DFT results

SiC (silicon carbide) (P63mc, No. 186), (1,3) single Shockley-type stacking fault on (0001), 4H, Zhdanov sequence along the outward normal of the Si face | HSE06 on r²SCAN geometries | step in an electron's potential energy across the fault (going towards the cation face): -0.002 eV
InN (indium(III) nitride) (P63mc, No. 186), I2-type BSF on (0001) | HSE06 on r²SCAN geometries | step in an electron's potential energy across the fault (going towards the cation face): -0.228 eV